Calculated properties

When the reaction IrCp(CO)2* → IrCp(CO)* + CO* on Ir(111) precovered with 5.6 CO per nm² (1.61 nm² cell) is calculated with optB88-vdW//rev-vdW-DF2 (remark: the same calculation in rev-vdW-DF2 missed its lab check on clean surfaces' barriers), the transition-state energy relative to the gas-phase reactant is -2.23 eV.
We ran RPBE on r²SCAN+rVV10 geometries on a shorted thin-film capacitor of wurtzite-structured Al0.86Sc0.14N(0001) with Nb-terminated NbN(111) as top and bottom electrodes (8 cation planes thick, ordered alloy with zigzag chains of the rarer cation, rock-salt NbN strained to fit the film, abrupt single-domain model) (remark: not checked against measurements) and found that its E_z in the film (+z along the out-of-plane polarization) is 5.4 MV/cm.
We ran RPBE on Sb at the coincidence interface of Mo(001) with TiN(001) (one solute atom per 0.79 nm², matched at 8:9 surface cells, rotated by 45°, TiN strained by -0.7% and -0.7%) (remark: the same calculation in r2SCAN missed its lab check; an idealized interface, with no sites tried inside the TiN) and found that its change in Griffith work of interfacial separation per solute atom (Rice-Wang, negative if embrittling), solute on the TiN fracture surface is 0.96 eV.
When Fe incorporated on the Zn sublattice in Zn3MgSe4 (P-43m, no. 215) (an ordered alloy) is calculated with HSE, the distance between Fe and its nearest neighbor Se in the +1 charge state is 2.42 Å, the off-centre displacement of the Fe atom at charge +1 is 0.01 Å, the distance between Fe and its nearest neighbor Se in the 0 charge state is 2.49 Å and the off-centre displacement of the Fe atom at charge 0 is 0.00 Å.
We ran PBEsol on HSE06 geometries on a complex of vanadium incorporated on the Si sublattice and P incorporated on the C sublattice in 4H-silicon carbide (4H polytype, charge 0, spin 1, on the quasi-cubic site of C and the quasi-cubic site of Si, about C3v symmetry, nucleus: C with 4 Si at 1.87 to 1.89 Å, 4.03 Å from the atom with the most spin, mean of 6 alike) and found that its A_iso(¹³C) is 5.11 MHz, its dipolar part of the ¹³C hyperfine interaction, (A∥ − A_iso)/2 is 0.54 MHz and its local spin population from Voronoi analysis is 0.009 electrons.
When a Zn atom (bonded to 3 O; to 4 O without the defect; 3.52 Å from the defect) at an O vacancy with one H 6.0 Å away (charge -1; as H on metal; the missing O was bonded to 1 In and 2 Ga; the metals nearest to the vacant site are In at 2.0 Å, Zn at 2.3 Å, Ga at 2.5 Å, Ga at 3.0 Å and In at 3.1 Å) in a-InGaZnO (In:Ga:Zn = 2:3:1) is calculated with HSE06 on r²SCAN geometries (remark: such values missed their lab check; a learned potential made the glass; it may ionize in a larger cell; metals trap two of the electrons, and in HSE06 such forms are almost never as stable as charge +1), the zinc-67 quadrupolar coupling C_Q is 56.2 MHz.
When N incorporated on the O sublattice in zircon (ZrSiO4) (net spin 2 μB at charge +3 and 1 μB at charge +2, in a metastable form at charge +2) is calculated with r²SCAN + one-dimensional multiphonon theory with HSE06 coupling (remark: one charge is never the lowest (negative U); the same atoms are lower as another defect; the repulsion is overstated; such values missed their lab check badly, and real capture can be far faster), the hole capture cross section by direct multiphonon emission at 300 K for the defect in charge state +2 is 7.6e-22 cm².
When the overall deposition reaction ScI3(g) + 5/2 SiH2Cl2(g) → ScSi(s) + 3/2 SiI2(g) + 5 HCl(g) is calculated with rev-vdW-DF2 (remark: this method missed its lab check, putting depositions too far uphill), the ZPE-uncorrected reaction energy (electronic energies only) is 5.93 eV, the Gibbs free energy of reaction at 200 °C and 1 bar partial pressure of each gas is 4.02 eV, the Gibbs free energy of reaction at 300 °C and 1 bar partial pressure of each gas is 3.65 eV and the Gibbs free energy of reaction at 400 °C and 1 bar partial pressure of each gas is 3.28 eV.
We ran r²SCAN molecular dynamics on the recoil ejection of CuI from the surface of I-modified Cu(111) (1.5 I nm⁻² added to the bare surface) (kick along the outward normal to the group CuI as a whole with ligands that it shared with its neighbours, which has 9 Cu-Cu and 2 I-Cu bonds to the surface and whose Cu lies 2.22 Å below the highest atom, 0.66 nm² cell at 0 K, one trajectory after a recoil of 5.343 eV) and found that its normal kinetic energy of CuI at 248.76 fs is 0.44 eV and its normal kinetic energy of CuI at 337.05 fs is 0.23 eV.
When F⁻-induced cleavage of the Si-C bond of Si(OH)3-CH2F in water (cluster model of an as-deposited or plasma-treated low-k film) (3 further explicit waters, etchant at 1 mol/L, associative path) is calculated with ωB97M-V/SMD//B3LYP-D4 (remark: this method missed its lab check; the change with temperature is unreliable), the Gibbs free energy of activation ΔG‡ at 80 °C for the greatest climb from the reactants or any previously reached minimum is 138.3 kJ/mol and the log10 of the pseudo-first-order Eyring rate constant per bond in s⁻¹ at 80 °C and 1 mol/L etchant is -7.6.
We ran r²SCAN ΔSCF on r²SCAN+rVV10 geometries on a surface W atom (bonded to H and 10 W, and to Si of the adsorbate; level with the adsorbate-free surface's top heavy atom; one of 2 alike) beside intact adsorbed SiH2Cl2 on clean W(110) (coverage 0.88 per nm²) (remark: its lab check passed, but had no case like this; at best metastable, as a reacted form is lower) and found that its W 4f7/2 BE (vs. E_F, one-point calibration to experiment) is 31.07 eV, its ΔBE(W 4f7/2) vs. the substrate peak is -0.32 eV, its W 4f7/2 XPS shift due to initial-state effects, measured from the substrate's own peak is -0.25 eV and its final-state relaxation term in BE(W 4f7/2) − BE(substrate W 4f7/2) is -0.07 eV.
When a Cl atom (in BCl2; bonded to B) of the adsorbed product of the step BCl3 → BCl2* + Cl* on clean Ta(110) (coverage 0.81 per nm²) is calculated with r²SCAN on r²SCAN+rVV10 geometries (remark: the product may have lower forms), the ground-state Bader charge of Cl is -0.73 e, the final-state Bader charge of Cl, including the core-hole charge is -0.07 e and the adsorbate's uptake of Bader electrons in response to core ionisation (overstates the charge transfer) is 0.72.